{"formula": "bcc Hf", "xc": "DFT-PBE", "DOS within ~0.2 eV of EF [states/eV per atom]": 1.908, "energy relative to hcp [meV per atom]": 182.1}
{"formula": "CuH2N", "sg": "I-4, tetragonal", "case": "at 2 GPa", "xc": "DFT-PBEsol", "orientationally averaged effective hole mass (harmonic average) [m₀]": 2.397}
{"formula": "HfSiO4", "sg": "F-43m, cubic", "case": "-2.25% biaxial strain in the (001) plane", "xc": "HSE06@PBE", "calculated minimum direct energy gap [eV]": 6.329}
{"formula": "BiFeO3", "sg": "R3m, rhombohedral", "case": "at 8 GPa", "xc": "DFT-PBEsol", "magnetization M [μB per atom]": 0.50, "lab value": "BiFeO3 (perovskite): saturation moment per atom 0.01 μB (in a saturating field, 5 K, weak ferromagnetism of canted antiferromagnet, epitaxial film, SQUID magnetometry)"}
{"formula": "Sr2Pd5Cd5", "sg": "P-6m2, hexagonal", "xc": "PET-OMAD-S (machine-learned potential)", "compression modulus [GPa]": 81}
{"formula": "AlGa3N4", "sg": "Cc", "xc": "PBE+D3", "calculated energy gap [eV]": 2.45, "lab value": "Al0.25Ga0.75N (alloy, amorphous): optical gap 4.1 eV (film, from transmission cutoff near 300 nm, UV-visible transmission)"}
{"formula": "CsKI2", "sg": "P-3m1, trigonal", "xc": "DFT-PBE", "density [g/cm^3]": 3.323, "nearest-neighbor distance averaged over all atoms [angstrom]": 3.707, "a-axis length [angstrom]": 5.184, "lattice parameter c [angstrom]": 9.142, "mean K-site bond distance (CN = 6) [angstrom]": 3.645}
{"formula": "ScIn3N4", "sg": "Pm-3m, cubic", "xc": "DFT-PBE", "volume [Å³/atom]": 12.7}
{"formula": "KCuCrN2", "sg": "P-4m2", "case": "on the lattice of KCuWN2", "xc": "DFT-PBEsol", "remark": "doubtful", "DOS within ~0.2 eV of EF [states/eV per atom]": 0.370}
{"formula": "WMoS2Te2", "sg": "P-6m2, hexagonal", "xc": "rev-vdW-DF2", "C44 [GPa]": 20.82, "Poisson's ratio (Voigt–Reuss–Hill average)": 0.228}
{"formula": "InGaAl2Sb4", "sg": "Cm, monoclinic", "xc": "DFT (LDA)", "wavenumber of the lowest-lying optical phonon at the Brillouin zone centre (negative if imaginary) [cm-1]": 39.11}
{"formula": "Sc4GeAlC2", "sg": "P-6m2, hexagonal", "case": "+1.5% uniaxial strain along [0001]", "xc": "DFT-PBEsol", "DOS within ~0.2 eV of EF [states/eV per atom]": 0.463}
{"formula": "TiGe", "sg": "F-43m, cubic", "case": "on the lattice of SnGe", "xc": "DFT-HSE06", "calculated minimum direct energy gap [eV]": 0.889}
{"formula": "MgCoNi2C", "sg": "P4/mmm, tetragonal", "case": "+4.5% shear strain between [100] and [001]", "xc": "DFT-PBEsol", "nearest-neighbor distance averaged over all atoms [angstrom]": 2.010, "minimum first-shell distance around C [angstrom]": 1.839, "largest C–ligand distance in the first coordination shell [angstrom]": 1.897}
{"formula": "SnGeS4", "sg": "P-3m1, trigonal", "xc": "rVV10", "CBM effective mass [m₀]": 0.40}
{"formula": "ScCu2", "sg": "P6/mmm", "case": "at 3 GPa", "xc": "DFT-r2SCAN", "volume [Å³/atom]": 14.9}
{"formula": "Bi", "sg": "I41/amd", "xc": "r2SCAN+D3(BJ)", "DOS within ~0.2 eV of EF [states/eV per atom]": 0.506, "⟨vF⟩ [10⁵ m/s]": 15.42}
{"formula": "CaSrHf2O6", "sg": "P4/mmm", "xc": "SevenNet-0 (machine-learned potential)", "wavenumber of the lowest-lying optical phonon at the Brillouin zone centre (negative if imaginary) [cm-1]": -129.4}
{"formula": "CdZnSSe", "sg": "Cm, monoclinic", "case": "on the lattice of CdMnSSe", "xc": "DFT-PBEsol", "nearest-neighbor distance averaged over all atoms [angstrom]": 2.418, "mean Zn-site bond distance (CN = 4) [angstrom]": 2.449}
{"formula": "MgSnGe2O4", "sg": "I4mm, tetragonal", "xc": "DFT (LDA)", "E_f [eV atom⁻¹]": -1.57}
{"formula": "SnSrTi2O6", "sg": "Amm2, orthorhombic", "xc": "MACE-MPA-0 (machine-learned potential)", "wavenumber of the lowest-lying optical phonon at the Brillouin zone centre (negative if imaginary) [cm-1]": 88.66}
{"formula": "TiNbCo4", "sg": "F-43m, cubic", "case": "-1.5% biaxial strain in the (001) plane", "xc": "DFT-PBE", "volume [Å³/atom]": 12.3}
{"formula": "AlAsO4", "sg": "I-4, tetragonal", "xc": "DFT-PBEsol", "C33 [GPa]": 46.13, "C44 [GPa]": 16.04, "Poisson's ratio (Voigt–Reuss–Hill average)": 0.179, "longitudinal wave speed cL in a polycrystal [km/s]": 4.034, "shear sound speed (polycrystalline) [km/s]": 2.522, "Debye temperature from elastic wave velocities [K]": 324.7}
{"formula": "TaSi2CGe2", "sg": "P3m1, trigonal", "xc": "DFT-PBEsol", "calculated energy gap [eV]": 0.00}
{"formula": "Na2FeO4", "sg": "Cmcm, orthorhombic", "case": "spins ferromagnetic", "xc": "DFT-r2SCAN", "E_f [eV atom⁻¹]": -1.47, "lab value": "Na2FeO4 (phase not stated): formation enthalpy -251 kcal/mol"}
{"formula": "Ga6N5P", "sg": "P3m1, trigonal", "case": "+3% biaxial strain in the (0001) plane", "xc": "DFT-PBEsol", "DOS within ~0.4 eV of EF [states/eV per atom]": 0.039, "strain energy [meV per atom]": 22.20, "half-trace of the in-plane stress tensor (compression negative) [GPa]": 8.970}
{"formula": "IrNi3GeSi3", "sg": "Pm, monoclinic", "xc": "PW91", "remark": "doubtful: it includes the strain energy of another functional's geometry", "E_f [eV atom⁻¹]": -0.47}
{"formula": "CoNiO3", "sg": "R-3", "case": "-4.5% biaxial strain in the (0001) plane, other dimensions held", "xc": "CHGNet 0.3.0 (machine-learned potential)", "strain energy [meV per atom]": 41.51, "half-trace of the in-plane stress tensor (compression negative) [GPa]": -19.70}
{"formula": "Ba2BiIrO6", "sg": "Fm-3m", "xc": "AM05", "largest on-site spin moment [Bohr magnetons]": 0.001}
{"formula": "K4ZnAsP", "sg": "R3m, rhombohedral", "case": "+1.5% uniaxial strain along [11-20]", "xc": "PBE0@PBE", "calculated minimum direct energy gap [eV]": 2.157}
{"formula": "Pt2AuSn", "sg": "Fm-3m, cubic", "xc": "SevenNet-l3i5 (machine-learned potential)", "C11 [GPa]": 156.6, "C12 [GPa]": 184.1, "C44 [GPa]": 37.36}
{"formula": "AuI", "sg": "P42/ncm, tetragonal", "case": "+4.5% biaxial strain in the (001) plane", "xc": "PBE+D3(BJ)", "strain energy [meV per atom]": 6.682, "half-trace of the in-plane stress tensor (compression negative) [GPa]": 0.644}